Calculated properties

| Crystal | Space group | Case | Theory | Remark | Result |
|---|---|---|---|---|---|
| Cu₆IrNi | P4/mmm | (001) plane strained biaxially by +2% | PET-OMat-S (machine-learned potential) | - | total energy per atom referenced to zero strain 1.899 meV atom⁻¹; mean biaxial stress (tension positive) 0.952 GPa |
| Mg2AgAlTe4 | I-42m | -0.5% biaxial strain in the (100) plane | PET-OMAD-S (machine-learned potential) | - | total energy per atom referenced to zero strain 0.185 meV atom⁻¹; mean biaxial stress (tension positive) -0.202 GPa |
| SnNd₂LaO | P4/mmm | (001) plane strained biaxially by -1% | PET-OMat-S (machine-learned potential) | - | total energy per atom referenced to zero strain 2.041 meV atom⁻¹; mean biaxial stress (tension positive) -1.375 GPa |
| Pd₃Si₄ | C2/m | (001) plane strained biaxially by -1% | PET-OMat-S (machine-learned potential) | - | total energy per atom referenced to zero strain 1.816 meV atom⁻¹; mean biaxial stress (tension positive) -1.780 GPa |
| In2B2Al3As7 | R3m | -2% biaxial strain in the (0001) plane | r2SCAN | - | total energy per atom referenced to zero strain 8.740 meV atom⁻¹; mean biaxial stress (tension positive) -3.267 GPa |
| Ti₂CaBaO₆ | Pmm2 | (100) plane strained biaxially by -2.4% | rigid-ion Morse (force field) | doubtful | total energy per atom referenced to zero strain 11.86 meV atom⁻¹; mean biaxial stress (tension positive) -6.787 GPa |
| rorisite (CaFCl) | - | (001) plane strained biaxially by -2.4% | PBEsol | - | total energy per atom referenced to zero strain 5.028 meV atom⁻¹; mean biaxial stress (tension positive) -2.005 GPa |
| Mn₄N (tetramanganese nitride) | Pm3̄m | -1.6% uniaxial strain parallel to [111] | HSE06 | doubtful | total energy per atom referenced to zero strain 2.069 meV atom⁻¹; stress along the uniaxial loading direction (positive for tension) -2.550 GPa |
| Mg₂Pb₃Se₅ | R3̄m | (112̄0) plane strained biaxially by +2% | r2SCAN | - | total energy per atom referenced to zero strain 5.999 meV atom⁻¹; mean biaxial stress (tension positive) 1.848 GPa |
| Ni₃Co₃FeMn | P4mm | +3.6% biaxial strain in (001), no Poisson relaxation | PBEsol | doubtful | total energy per atom referenced to zero strain 32.40 meV atom⁻¹ |
| Si (silicon) | Ia3̄ | +3% uniaxial strain parallel to [110] | GFN1-xTB (tight binding) | - | total energy per atom referenced to zero strain 5.553 meV atom⁻¹; stress along the uniaxial loading direction (positive for tension) 2.882 GPa |
| Ti (titanium) | P6/mmm | strained +2.4% in shear between [112̄0] and [11̄00] | PET-OMat-S (machine-learned potential) | - | total energy per atom referenced to zero strain 1.666 meV atom⁻¹; shear stress 1.336 GPa |